crystal & space group & case & functional & remark & result \\
\hline
B$_{6}$P & R$\bar{3}$m & - & RPBE//rev-vdW-DF2 & not checked against measurements & formation free energy at 200 °C with harmonic phonons, referenced to α-boron and black phosphorus -0.284 eV per atom; formation free energy at 300 °C with harmonic phonons, referenced to α-boron and black phosphorus -0.282 eV per atom; formation free energy at 400 °C with harmonic phonons, referenced to α-boron and black phosphorus -0.280 eV per atom \\
amorphous SiO$_{2}$ with a surface Si-CH$_{3}$ density of 4.1 nm⁻² & - & C atom (in C2H4O; bonded to 3 H and C) of reacted MeCHO (turned into C3H7O (with CH3 from the slab, on Si)), surface concentration Γ = 0.69 nm⁻² & r²SCAN ΔSCF on r²SCAN+rVV10 geometries & not checked against measurements; one small patch, and a learned potential made the glass; other products may be lower & core-level C 1s binding-energy shift (relative to C bonded to 3 H and C in gaseous MeCHO) -1.87 eV; initial-state part of the C 1s shift (relative to C bonded to 3 H and C in gaseous MeCHO) -0.93 eV; final-state (screening) part of the C 1s shift (relative to C bonded to 3 H and C in gaseous MeCHO) -0.94 eV \\
H2 adsorbed on Si-terminated NiSi2(111) & - & - & rev-vdW-DF2 & - & ΔZPVE on adsorption 0.03 eV; net Bader charge of the adsorbate -0.01 e; work function shift on adsorption at 1 adsorbate per 1.15 nm² 0.00 eV; harmonic ν$_{max}$ of the adsorbate 4277 cm^-1 \\
amorphous InGaZnO4 of low density (5.53 g/cm³) & - & O atom (bonded to 1 Ga and 2 Zn; 2.66 Å from the defect) at interstitial H (charge -1; as H on metal; nearest metals Zn at 1.6 Å, Zn at 1.7 Å, In at 3.2 Å, In at 3.4 Å and Zn at 3.4 Å) & LAK on r²SCAN geometries & such values missed their lab check; a learned potential made the glass; usually not the lowest form at this charge & ¹⁷O NMR quadrupolar coupling parameter C_Q 5.85 MHz \\
monoclinic (P21/c) ZrO2 with Sc on 3.12% of the cation sites and F on 1.56% of the anion sites & - & stress-free, one quasi-random Zr31ScO63F cell & r²SCAN+rVV10 & - & effective coordination of Sc atoms 6.8; mean bond length around Sc 2.148 angstrom; effective coordination of Zr atoms 6.7; mean bond length around Zr 2.141 angstrom; effective coordination of O atoms 3.4; mean bond length around O 2.142 angstrom \\
Ga-doped Si$_{3}$Ge (P-4m2, 2.08% of Si sites substituted, 7.5×10²⁰ cm⁻³) & - & ordered alloy, periodic array of neutral dopants, site beside 2 Si and 2 Ge, at the undoped r2SCAN lattice, site symmetry mm2, no spin-orbit coupling & HSE06 on r²SCAN geometries & not checked against measurements; another form is close in energy, and other methods may prefer it & E$_{VBM}$ − E$_{F}$ of the pure host at equal hole concentration with a homogeneous compensating background charge 0.295 eV \\
N on O's site in amorphous In-Ga-Zn oxide (In:Ga:Zn = 2:1:3) & - & at an O site originally bonded to Zn at 1.94 Å, Zn at 1.97 Å, In at 2.12 Å, In at 2.27 Å & HSE06 (relaxed in HSE06) & a learned potential made the glass; not checked against measurements, and a related check on crystals missed; one site in one model & defect correlation energy U_eff -0.02 eV \\
orthorhombic NiSi & Pnma & nickel-site hafnium & RPBE & not checked against measurements & V$_{rel}$ 15.9 Å^3; slope of the defect formation energy versus biaxial strain in the (001) plane (tensile positive) -134 meV/%; strain coefficient of the formation energy for uniaxial stress along [100], tension positive -44 meV/% \\
wurtzite GaN & P63mc & vacancy of Ga next to a vacancy of N, charge +3, spin 3/2, about Cs symmetry, nucleus: Ga with 4 N at 1.93 to 1.95 Å, 1.93 Å from the atom with the most spin, mean of 2 alike & HSE06 & a state with opposed spins is lower; the ground state is unsure & C$_{Q}$(⁶⁹Ga) -9.46 MHz; quadrupolar asymmetry parameter η$_{Q}$ 0.50; atomic spin population (Voronoi partitioning) -0.004 electrons; N$_{s}$↑ − N$_{s}$↓ in the atom's PAW sphere -0.006 electrons; p-projected spin magnetization within the atom's PAW sphere -0.011 electrons; integrated d spin density inside the atomic PAW sphere 0.010 electrons \\
aqueous cleavage of the B-N bond of B(OH)2-NHB(NH2)2 (a cluster model of boron nitride) by water & - & extra explicit H2O: 3, medium: pure water, mechanism: associative & ωB97M-V/SMD//B3LYP-D4 & this method missed its lab check & ΔG‡(25 °C, largest rise from reactants or any earlier minimum) 90.8 kJ mol⁻¹; common logarithm of the transition-state theory (TST) rate per bond per second in pure water at 25 °C -3.1 \\
Ge & Fd-3m & in uniaxial strain normal to (100), lateral lattice held & r2SCAN & - & tensile stress (true) at 36% extension 18.0 GPa; tensile stress (true) at 39% extension 17.7 GPa \\
otherwise hydrogen-terminated Si(001) 2x1 surface with rebonded SB-type steps & - & reaction AsH2C(CH3)3(g) → AsHC(CH3)3* + H* (dissociative adsorption) at two neighbouring rebonded atoms at a step's foot (bare Si and bare Si), 4.73 nm² surface cell & r²SCAN+rVV10 & not checked against measurements & adsorption energy before reaction (negative if bound) -1.27 eV; reaction energy from separated reactants to product -2.94 eV \\
AlH(CH$_{3}$)$_{2}$Br adsorbate on Al$_{3}$Ta(110), Al-terminated & - & - & rev-vdW-DF2 & - & d$_{min}$(Br–Al), adsorbate Br to surface Al 2.60 angstrom; d$_{min}$(H–Al), adsorbate H to surface Al 1.73 angstrom; r(Al–Br) within the adsorbate 2.47 angstrom; r(Al–C) within the adsorbate 1.96 angstrom; r(Al–H) within the adsorbate 1.71 angstrom \\
Ga-Zn-O in the amorphous phase (Ga:Zn at. ratio 1:1) & - & Zn atom (bonded to 4 O; 2.88 Å from the defect) at an O vacancy (charge 0; the missing O was bonded to 2 Ga and 2 Zn; nearest metals Ga at 1.4 Å, Ga at 1.6 Å, Zn at 2.3 Å, Zn at 2.8 Å and Zn at 2.9 Å) & HSE06 on r²SCAN geometries & such values missed their lab check; a learned potential made the glass & ⁶⁷Zn quadrupolar coupling constant C_Q 29.0 MHz \\
single Co adatom on 4H-SiC(0001), with one H on each top Si atom & - & - & HSE06+D3(BJ)//r²SCAN+rVV10 & the same calculation in r2SCAN+rVV10 missed its lab check on metal adatoms & adatom adsorption energy, E$_{ads}$ = E(slab+atom) − E(slab) − E(atom) -1.581 eV \\
diamond (C) & - & substitutional yttrium, defect charge -1, carrier-phonon scattering not included & r²SCAN + T-matrix and Boltzmann transport & this method missed its lab check on dopants that give free carriers; rough, as it's largely extrapolated to long waves & 300 K lattice thermal conductivity at a defect density of 1E21 cm-3 78.8 W/mK \\
atomic H adsorbed on Mo(110) precovered with 8.0 O per nm² & - & 1.12 nm² cell & rev-vdW-DF2 & - & d$_{min}$(H–Mo), adsorbate H to surface Mo 1.91 angstrom \\
amorphous oxide with a metal composition of In:Ga:Zn = 1:1:4 & - & Zn atom (bonded to 4 O; 3.50 Å from the defect) at an O vacancy holding one H (charge -1; as H on metal; the missing O was bonded to 1 In and 2 Zn; nearest metals Zn at 1.9 Å, Zn at 1.9 Å, In at 2.5 Å, Zn at 3.0 Å and Ga at 3.1 Å) & LAK on r²SCAN geometries & such values missed their lab check; a learned potential made the glass; metals trap two of the electrons, and in HSE06 such forms are almost never as stable as charge +1; includes a lasting rearrangement of the glass & ⁶⁷Zn quadrupolar coupling constant C_Q 23.9 MHz \\
a-HfO$_{2}$/a-In$_{2}$O$_{3}$ stack & - & added F atom (bonded to 1 Hf at 2.09 Å and 2 In at 2.29 to 2.31 Å; 0.3 Å into the amorphous In2O3 from the interface) at an O vacancy with added 2 F (charge 0; 0.8 Å into the amorphous In2O3 from the interface) in a stack & HSE06 & one small model of the interface & ground-state intrinsic atomic orbital charge q$_{IAO}$ of F -0.49 e \\
Re(0001) with 1.0×10¹⁴ Cl/cm² on its terrace & - & etch step *ReCl + *Cl → ReCl2(g) (the Re is an adatom, and takes Cl from the terrace), 1.05 nm² surface cell & r²SCAN+rVV10 & not checked against measurements; a higher saddle may lie on the way; the open-shell product is less sure & max_(i<j) (E$_{j}$ − E$_{i}$) along the reaction path, including desorption 6.16 eV \\
the gas-phase reaction SiMe2Cl2 → SiMe2Cl + Cl & - & - & a collision-limit estimate on CCSD(T)//PBE0-D3(BJ) & not checked against measurements & log10 of an upper bound on the high-pressure rate constant in s⁻¹ at 200 °C -35.0; log10 of an upper bound on the high-pressure rate constant in s⁻¹ at 300 °C -25.9; log10 of an upper bound on the high-pressure rate constant in s⁻¹ at 400 °C -19.5 \\
splitting of CH$_{3}$CH* into CH$_{3}$* and CH* on Al-terminated γ-TiAl(110) & - & - & harmonic transition-state theory on r²SCAN+rVV10//rev-vdW-DF2 & the same calculation in rev-vdW-DF2 missed its lab check on barriers; the slab's lower magnetic state isn't used & decadic logarithm of the forward rate coefficient in s⁻¹ at 200 °C -1.6; decadic logarithm of the forward rate coefficient in s⁻¹ at 300 °C 1.0; decadic logarithm of the forward rate coefficient in s⁻¹ at 400 °C 2.9; common logarithm of the rate constant of the back reaction in s⁻¹ per site, at 300 °C and unit coverages -1.2 \\
MoO$_{2}$I adsorbate on Mo$_{5}$Si$_{3}$(110), Si-terminated & - & - & optB88-vdW//rev-vdW-DF2 & the same calculation in rev-vdW-DF2 missed its lab check on binding energies & free energy of adsorption with harmonic vibrational contributions at 200 °C and 10 Pa -2.88 eV; free energy of adsorption with harmonic vibrational contributions at 300 °C and 10 Pa -2.56 eV; free energy of adsorption with harmonic vibrational contributions at 400 °C and 10 Pa -2.25 eV \\
one Mn atom on free-standing graphene with a trivacancy & - & - & rev-vdW-DF2 on r²SCAN+rVV10 geometries & the same calculation in r2SCAN+rVV10 missed its lab check & binding energy at the global-minimum site with respect to the free atom, positive if bound 5.54 eV; energy relative to an adatom on the pristine sheet at its deepest site -5.34 eV \\
bare (100) face of TiN & - & reaction [C4H7O]* + MoOCl4 → Cl* + [C4H7O]MoOCl3* at a full inhibitor layer of butanal (bound by butanal → C4H7O* + ½ H2; 5.6 per nm²), 1.78 nm² supercell & rev-vdW-DF2//r²SCAN+rVV10 & not checked against measurements & reaction energy from the separated reactants to the adsorbed products -0.33 eV \\
substitutional F on the O site in amorphous In-Ga-O (In:Ga = 2:1) & - & threefold O site in the pristine host with Ga at 1.90 Å and In at 2.03 and 2.18 Å, E$_{F}$ = E$_{C}$, ½F$_{2}$ and ½O$_{2}$ as references & HSE06 (relaxed in HSE06) & a learned potential made the glass; not checked against measurements; one site in one model & E^f (q = +1) -1.36 eV \\
bare Ru(0001) & - & reaction Hf(OtBu)4 → Hf(OtBu)3* + OtBu* (Hf(OtBu)4 = tetrakis(tert-butoxo)hafnium) at a full inhibitor layer of aniline (bound by aniline → C6H6N* + ½ H2; 1.9 per nm²), less one molecule per cell,, 1.57 nm² cell & rev-vdW-DF2//r²SCAN+rVV10 & not checked against measurements & TS energy relative to separated reactants -0.48 eV; E$_{a}$ from the adsorbed state 0.59 eV; E$_{TS}$(inhibited) − E$_{TS}$(uninhibited), each at its best site 1.18 eV; reaction energy from the separated reactants to the adsorbed products -1.15 eV \\
adsorbed RuO(OH) + adsorbed H → adsorbed RuO + adsorbed H$_{2}$O on Al-terminated RuAl(100) & - & - & harmonic transition-state theory on RPBE//rev-vdW-DF2 & a lower path, on which other bonds change too, may exist; only an estimate, as no saddle converged & log₁₀(k$_{1}$/s⁻¹), forward step, per site with θ = 1 for each adsorbed reactant, T = 200 °C -0.1; log₁₀(k$_{1}$/s⁻¹), forward step, per site with θ = 1 for each adsorbed reactant, T = 300 °C 2.2; log₁₀(k$_{1}$/s⁻¹), forward step, per site with θ = 1 for each adsorbed reactant, T = 400 °C 3.8 \\
VN & P$\bar{6}$m2 & dissolved W, chemical potentials bounded by the elemental phases or spontaneous vacancy formation, competing compounds not considered & optB86b-vdW on r²SCAN geometries & the same calculation in r2SCAN missed its lab check & activation energy for V-vacancy-mediated diffusion at equilibrium under V-rich conditions, referenced to the most stable site 7.77 eV; equilibrium activation energy Q for diffusion via V vacancies in the N-rich limit, measured from its lowest-energy site 5.04 eV \\
the reaction TiCl4* → TiCl3* + Cl* on Si/Ti-terminated C54-TiSi2(131) (axes a < b < c) & - & - & rev-vdW-DF2 & the saddle has no imaginary mode on a rigid slab; it probably has a faster way to split & d$_{TS}$(Ti-Cl), breaking bond 3.65 angstrom; q$_{Bader}$(ads) at the TS -0.89 e; ZPE correction to the forward barrier 0.00 eV \\
[Ni(NO$_{3}$)$_{3}$(H$_{2}$O)$_{3}$]⁻(aq) & - & octahedral, triplet, ligand bound by 3 O; ligand, in any protonation state: nitrate & B3LYP-D4/C-PCM with no outer waters & - & d$_{min}$(Ni–O_ligand) 2.092 angstrom; longest bond length from Ni to the ligand's O 2.099 Å; d(Ni–OH2) 2.076 angstrom \\
the gas-phase dissociation TaH2Cl2 → TaHCl2 + H & - & - & CCSD(T)//ωB97X-D3(BJ) & not checked against measurements & dissociation energy at 0 K 2.97 eV \\